| Formula | Symmetry | System | observed | Theory | Remark | Effective mass of electrons [m0] |
|---|---|---|---|---|---|---|
| C$_{2}$CuN$_{3}$ | Cmcm, orthorhombic | under +2.4% shear between [001] and [100] | - | HSE06+D3(BJ) | - | 0.38 |
| AgScSe$_{4}$Zn$_{2}$ | Pm, monoclinic | - | - | PBEsol | - | 0.27 |
| InAl3BN5 | Cm | - | - | v2-sregTM | - | 0.33 |
| SiI3At | Pmn21 | at 2 GPa | - | mTASK | doubtful | 0.85 |
| AgLaO$_{4}$Ti | P4/nmm, tetragonal | 9 GPa | - | r2SCAN | - | 0.69 |
| YTaO4 | P-4m2 | at 2.5 GPa | - | r2SCAN | doubtful | 0.73 |
| CTe2 | Pbcn | - | - | r2SCAN+D3(BJ) | doubtful | 0.70 |
| BN$_{4}$SbSi | R3, rhombohedral | - | - | PBEsol | - | 0.68 |
| AgLiSc$_{2}$Te$_{4}$ | Ima2, orthorhombic | - | - | MS2 | - | 0.60 |
| TlGaTe2 | Ama2 | on the lattice of CsGaTe2 | - | PBEsol | - | 0.51 |
| Mg$_{4}$O$_{8}$SnTi | P-1, triclinic | - | - | PBEsol | - | 0.88 |
| C$_{9}$H$_{7}$P$_{3}$ | P-1, triclinic | +2% (001) biaxial strain | - | r2SCAN+D3(BJ) | doubtful | 2.02 |
| MgHg2Zn3Te6 | Pmm2 | at 2 GPa | - | PBEsol+D3 | - | 0.07 |
| Pb2Te3 | C2/c | - | - | HSE06 | doubtful | 0.22 |
| TeZn | F-43m, cubic | under +1.12% shear between [110] and [001] | unstrained TeZn (cubic, F-43m): electron mass = 0.122 m_e | GLLB-SC | - | 0.09 |
| FLiPbSe | P4/nmm, tetragonal | - | - | r2SCAN-L | - | 0.33 |
| MgHgSn2O6 | R3 | - | - | HSE06 | - | 0.25 |
| As$_{4}$C$_{2}$O$_{4}$Se$_{3}$ | C2/c, monoclinic | - | - | r2SCAN+D3(BJ) | - | 1.42 |
| C$_{11}$H$_{17}$NO$_{3}$ | P1, triclinic | -0.75% uniaxial deformation along [001] | - | HSE06+D3(BJ) | doubtful | 4.26 |
| AsLiZn | P6$_{3}$mc, hexagonal | - | - | PBEsol | - | 0.15 |
| Ga$_{2}$Te$_{5}$ | I4/m, tetragonal | - | - | HSE06 | - | 0.20 |
| Al$_{3}$Ga$_{3}$InP$_{7}$ | R3m, rhombohedral | - | - | LDA | - | 0.38 |
| C2ZnN2Se2 | P21/c | - | - | r2SCAN+D3(BJ) | - | 1.13 |
| CaNiO2 | P4/mmm | - | - | r2SCAN | - | 1.05 |